Within TASK, Ba2Se3 in P-1 is found to have a computed energy gap of 2.1 eV.
Within r2SCAN, a carbon atom occupying a boron lattice site (site 6 of 8) in Fe5Co3B8 in Pmm2 (12.5% C) is found to have a D(E) averaged from about 0.4 eV below to about 0.4 eV above EF of 0.542 states/eV per atom, a spin polarization near the Fermi level of -17.65 %, a cell spin magnetic moment of 5.104 μ_B and a maximum site-projected spin moment of 1.679 μ_B.
Within WC, V13Mo3 in Amm2 is found to have a D(E) averaged from about 0.4 eV below to about 0.4 eV above EF of 1.369 states/eV per atom.
Within PBEsol+DMFT, FePtNi5 in R3m is found to have a max. long-lived d moment (PM state) of 2.145 μ_B and a largest equal-time local magnetic moment of any d shell of 2.548 μ_B.
LaAlTa2O8 in Cm was studied in HSE06, where its heat of formation equals -3.1 eV per atom.
BaC2 in C2/c was studied in optB88-vdW, where its computed energy gap equals 2.0 eV.
A gallium atom occupying a platinum lattice site (next to 6 Se) in Pt4S4Se3Te in P3m1 (1 in 12) was studied in optB88-vdW (remark: doubtful: it includes the strain energy of another functional's geometry), where its ΔE_sub equals -0.3 eV.
Within PBEsol, a tin atom occupying a tantalum lattice site in Ba2CoTaO6 in Fm-3m (1 in 4) is found to have a D(E) averaged from about 0.4 eV below to about 0.4 eV above EF of 0.448 states/eV per atom, a spin polarization near the Fermi level of -22.35 %, a cell spin magnetic moment of 1.088 μ_B and a maximum site-projected spin moment of 0.257 μ_B.
Within r2SCAN, a neutral indium interstitial in In2NP in Pmm2 (24-atom cell) is found to have a maximum displacement of a host atom from its unrelaxed position of 1.838 angstrom.
Within PBEsol, the (110) surface of V3Ru2 in P4/mmm (6.3 Å film) is found to have a work function φ of 4.8 eV.
Fe substituting for Cu (4-fold site) in Sr3Cu9Al2 in C2/m (1 in 18) was studied in r2SCAN+rVV10 (remark: doubtful), where its cell spin magnetic moment equals 2.186 μ_B.
An aluminum atom occupying a platinum lattice site (next to 6 Fe, 6 Mn, 1 Pd and 1 Pt) in Mn3Fe6Pt2Pd in Pmm2 (1 in 4) was studied in PBEsol, where its D(E) averaged from about 0.4 eV below to about 0.4 eV above EF equals 0.980 states/eV per atom, its spin polarization near the Fermi level equals -1.91 %, its cell spin magnetic moment equals 48.93 μ_B and its maximum site-projected spin moment equals 3.037 μ_B.
Within MS1, a neutral B interstitial in Sr5Cu2O8 in I4/mmm (45-atom cell, from the pure elements) (remark: doubtful: it includes the strain energy of another functional's geometry) is found to have an E_form of -2.8 eV.
A niobium atom occupying a cadmium lattice site in CdAs2 in I4122 (1 in 8) was studied in AM05 (remark: doubtful: the moment doesn't fit the electron count, so bands are partly filled on this k-mesh), where its cell spin magnetic moment equals 1.149 μ_B and its maximum site-projected spin moment equals 0.875 μ_B.
Within PBEsol, Fe substituting for Ir in LaIrNi2 in R3m (1 in 8) is found to have a ΔE_sub of 0.9 eV.
Within PET-OMAD-S (machine-learned potential), CaPdCuGa in R3m (remark: without LO-TO splitting) is found to have a maximum zone-center phonon frequency (no LO-TO splitting) of 218 cm⁻¹.